crystal	space group	case	functional	remark	theoretical band-gap energy [eV]
monoclinic C34H28N4	C2/m	at p = 3 GPa	SCC-DFTB+LJ (tight binding)	-	1.91
9R perovskite barium metasilicate	-	-	PBEsol	-	3.62
monoclinic Zn6SSe2Te3	Pm	biaxially strained by +1.5% in the (001) plane	HSE06@PBE	-	1.83
tetragonal InPt6Co	P4/mmm	-	BEEF-vdW	not the ground state	0.00